Within r²SCAN with independent particles and HSE06's gap, at 589 nm, CsF5 (Imm2, #44) is found to have a birefringence at 589 nm, if that lies below the direct gap of 0.667 and a refractive index at 589 nm, if that lies below the direct gap of 1.81.
Within r²SCAN+rVV10 with independent particles and HSE06's gap, at 589 nm, ThBr2Cl2 (C2/m, #12) is found to have a birefringence at 589 nm, if that lies below the direct gap of 0.101 and a refractive index at 589 nm, if that lies below the direct gap of 1.92.
Within r²SCAN+rVV10 with independent particles and HSE06's gap, at 589 nm, In2HfBr6 (P-3) is found to have a birefringence at 589 nm, if that lies below the direct gap of 0.109 and a refractive index at 589 nm, if that lies below the direct gap of 2.31.
Within r²SCAN with independent particles and HSE06's gap, at 589 nm, Na3Hg6Sn4F23 (P1) is found to have a birefringence at 589 nm, if that lies below the direct gap of 0.627 and a refractive index at 589 nm, if that lies below the direct gap of 1.88.
Ba3Ge2O4Te3 (R3m, #160) was studied in r²SCAN with independent particles and HSE06's gap, at 589 nm, where its birefringence at 589 nm, if that lies below the direct gap equals 0.365 and its refractive index at 589 nm, if that lies below the direct gap equals 2.32.
SnMoO4 (P213, #198) was studied in r²SCAN with independent particles and HSE06's gap, at 589 nm, where its birefringence at 589 nm, if that lies below the direct gap equals 0.000 and its refractive index at 589 nm, if that lies below the direct gap equals 2.25.
TiSnO3 (P-31m, #162) was studied in r²SCAN with independent particles and HSE06's gap, at 589 nm, where its birefringence at 589 nm, if that lies below the direct gap equals 0.126 and its refractive index at 589 nm, if that lies below the direct gap equals 2.00.
Within r²SCAN with independent particles and HSE06's gap, at 589 nm, stannous fluoride (P4/nmm, #129) is found to have a birefringence at 589 nm, if that lies below the direct gap of 0.099 and a refractive index at 589 nm, if that lies below the direct gap of 1.81.
Within r²SCAN with independent particles and HSE06's gap, at 589 nm, SbB3O6 (C2, #5) is found to have a birefringence at 589 nm, if that lies below the direct gap of 0.166 and a refractive index at 589 nm, if that lies below the direct gap of 1.81.
Within r²SCAN with independent particles and HSE06's gap, at 589 nm, rubidium telluride (P63/mmc, #194) is found to have a birefringence at 589 nm, if that lies below the direct gap of 0.038 and a refractive index at 589 nm, if that lies below the direct gap of 2.21.
Within r²SCAN with independent particles and HSE06's gap, at 589 nm, Na4Sn4(C2O4)3F6 (P-1, #2) is found to have a birefringence at 589 nm, if that lies below the direct gap of 0.362 and a refractive index at 589 nm, if that lies below the direct gap of 1.83.
Ca4AsCl5 (R-3m) was studied in r²SCAN with independent particles and HSE06's gap, at 589 nm, where its birefringence at 589 nm, if that lies below the direct gap equals 0.017 and its refractive index at 589 nm, if that lies below the direct gap equals 2.00.